compound & space group & case & functional & result \\
\hline
copper & Fm-3m & atomic nitrogen adsorbed on the (111) surface, non-reconstructed (332) vicinal, 11.7 Å terraces separated by close-packed type-B steps with triangular microfacets, N at 7.6 Å intervals along the step, each binding 1 step-bottom, 2 step-edge and 2 terrace Cu & PBEsol & Δz above the unrelaxed step-edge atoms -0.68 Å; lateral offset from the unrelaxed step edge toward the lower terrace 1.69 Å; closest N-Cu contact 1.91 Å \\
nickel & Fm-3m & atomic sulfur adsorbed on the (111) surface, unreconstructed, with the A step (close-packed, with a square microfacet), on the vicinal (557) surface with terraces 12.0 Å wide, one S per 7.3 Å of step, with S at the step, bonded to 2 Ni of the step's foot, 2 Ni of the step's edge and 1 Ni of the terrace & PBEsol & Δz above the unrelaxed step-edge atoms -0.24 Å; lateral offset from the unrelaxed step edge toward the lower terrace 1.80 Å; closest S-Ni contact 2.19 Å \\
platinum & Fm-3m & atomic sulfur adsorbed on the (111) surface, fcc-site S* at the step with bonds to 2 Pt(edge) and 1 Pt(terrace), 1 S* per 8.3 Å of close-packed B step (triangular microfacet), unreconstructed vicinal (332), 12.8 Å terraces & PBEsol & Δz above the unrelaxed step-edge atoms 1.50 Å; lateral offset from the unrelaxed step edge toward the lower terrace -0.84 Å; closest S-Pt contact 2.25 Å \\
Ru & P63/mmc & adsorbed atomic H on the (0001) surface, unreconstructed, with the B step (close-packed, with a triangular microfacet), on the vicinal (01-19) surface with terraces 10.5 Å wide on average, between A and B steps in turn, one H per 8.1 Å of step, with H at the step, in an fcc hollow, bonded to 2 Ru of the step's edge and 1 Ru of the terrace & PBEsol & Δz above the unrelaxed step-edge atoms 1.02 Å; lateral offset from the unrelaxed step edge toward the lower terrace -0.73 Å; closest H-Ru contact 1.88 Å \\
molybdenum & Im-3m & solute element Sn at the (110)-oriented free surface, stepped (5 4 -1) surface without reconstruction, 11.5 Å terraces, steps parallel to [1-11], one step-edge Mo replaced by Sn every 8.1 Å along the step & PBEsol & Δz above the unrelaxed step-edge atoms 0.22 Å; lateral offset from the unrelaxed step edge toward the lower terrace 0.10 Å; closest Sn-Mo contact 2.77 Å \\